Simulation summary

The (10-10) facet of wurtzite magnesium telluride (P63mc) (7.9 Å film) was studied in PBE+D3(BJ), where its electron affinity χ equals 3.21 eV. Within DFT-PBEsol, the (1 0 0) facet of ZrGeO4 (zirconium germanate) (I-4m2) (7.7 Å film) is found to have an electron affinity χ of 3.99 eV. A 2D sheet of CdGeBr6 was studied in HSEsol, where its electron affinity χ equals 5.18 eV. The (1 0 0) facet of SnGeO4 (Cmmm) (13.1 Å film) was studied in DFT-PBE, where its electron affinity χ equals 7.25 eV. Within DFT-PBE, a sheet of ZrPtSe2Te2 (Pm) (1 layer) (remark: doubtful) is found to have an electron affinity χ of 4.60 eV. Within PBE+D3(BJ), a 2D sheet of WSTe (R3m) (2 layers) (remark: doubtful) is found to have an electron affinity χ of 5.63 eV. Within DFT-PBEsol, the (100) surface of alpha-CdSO4 (Pmn21) (9.8 Å film) is found to have an electron affinity χ of 4.71 eV. The (0 0 1) facet of B1 lithium chloride (10.3 Å film) was studied in PBE+D3, where its electron affinity χ equals 0.60 eV.